Calculated properties

LDA on r2SCAN+rVV10 geometries gives a freestanding 6-cation-layer (100) slab cleaved from bulk C2/m β-Ga₂O₃ (1 scandium in place of gallium per 35 Å² cell, second cation layer, clean surfaces, 2×1, Miller indices from a 12.2×3.0×5.8 Å cell) (remark: the same calculation in r2SCAN+rVV10 missed its lab check) a Sc dopant segregation energy from the center of the film (negative favors segregation) of -0.052 eV per Sc.
r2SCAN+rVV10 gives an unsupported (001) nanosheet comprising 6 cationic layers of m-HfO₂ (P21/c) (2×1 surface cell, unpassivated surfaces, 2 Sc_Hf and 1 V_O per 53 Å² supercell, dopants in the first (outermost) cation layer) (remark: this method missed its lab check) a Sc dopant segregation energy from the center of the film (negative favors segregation) of -0.977 eV per Sc.